Computed values

compound & symmetry & system & theory & remark & result \\
\hline
hydroxyl-terminated α-Al2O3(0001) at a bridging OH coverage of 15.3 nm⁻² & - & surface O atom (bonded to 2 Al, and to Si of the adsorbate; accepting an H bond from O; 0.1 Å above the adsorbate-free surface's top heavy atom) beside the adsorbed product of the step O-H* + Si2H6 → O-SiH3* + SiH4, coverage = 0.73/nm2 & r²SCAN+rVV10 & the product may have lower forms & shortest O–Al bond length 1.84 Å; max. O-Al bond distance 2.00 Å; r(O_surf–Si_ads) 1.63 Å; H-to-acceptor distance in the hydrogen bond received from oxygen 2.22 Å \\
(0001)-oriented wurtzite-phase ZnO, surface-hydroxylated to 5.6 bridging OH groups/nm² & - & surface O atom (bonded to H and Zn, and to Hf of the adsorbate; donating an H bond to O; 0.6 Å above the adsorbate-free surface's top heavy atom) beside the adsorbed product of the step O-H* + HfCl4 → O-HfCl3* + HCl, coverage = 0.92/nm2 & r²SCAN on r²SCAN+rVV10 geometries & the slab has an unscreened polarization field; the product may have lower forms & Bader atomic charge q(O) in the electronic ground state -1.32 e; O Bader charge (core-hole state, incl. hole charge) -0.80 e \\
Si & - & N interstitial defect, charge 0, Cs symmetry, local vibrational mode: the 3rd highest of 4, mostly of atoms other than the defect's N & RPBE at r²SCAN's lattice & - & vibrational wavenumber in the harmonic approximation using a cell with 64 sites and a single k point 531 cm-1 \\
gaseous AsCl2(NEtMe) & - & name: dichloro(ethylmethylamino)arsine & ωB97M-V without VV10//ωB97X-D3(BJ) & - & molecular dipole moment 3.25 D \\
monoclinic HfO2 & P21/c & interstitial B, charge +3, C1 symmetry, local vibrational mode: the highest of 3 & DFT-r2SCAN & its lab check passed, but had no case like this; the structure may be metastable in r2SCAN & isotopic shift Δν in the harmonic approximation (¹⁰B relative to ¹¹B at the B atom of the defect) 42.4 cm-1; harmonic wavenumber shift Δν for ¹⁸O-for-¹⁶O substitution at one oxygen atom 1.43 Å from the defect's boron -8.7 cm-1 \\
amorphous InGaZnO4 cooled from the melt at 270 K/ps & - & O atom (bonded to 1 In and 2 Ga; 3.87 Å from the defect) at an O vacancy holding one H (charge +1; as H on metal; the missing O was bonded to 1 In and 2 Ga; nearest metals Ga at 1.8 Å, Ga at 2.0 Å, In at 2.5 Å, In at 3.2 Å and Zn at 3.2 Å) & DFT-r2SCAN & such values missed their lab check; a learned potential made the glass; includes a lasting rearrangement of the glass & ¹⁷O quadrupolar coupling constant C_Q 6.40 MHz; electric field gradient asymmetry parameter 0.25 \\
gaseous MeNHNH2 & - & name: methylhydrazine & r²SCAN-D4//ωB97X-D3(BJ) & this method's mean absolute error is over its lab check's limit & vertical ionization energy 9.13 eV \\
the reaction SiBrI* → SiBr* + I* on Si-terminated C54-TiSi2(111) & - & - & harmonic transition-state theory on RPBE//rev-vdW-DF2 & no saddle, as the path falls straight to the products & log10(kf/s⁻¹) at 200 °C 7.6; log10(kf/s⁻¹) at 300 °C 8.5; log10(kf/s⁻¹) at 400 °C 9.2; 300 °C reverse rate constant per site at unit coverages, log10(k/s⁻¹) 8.0 \\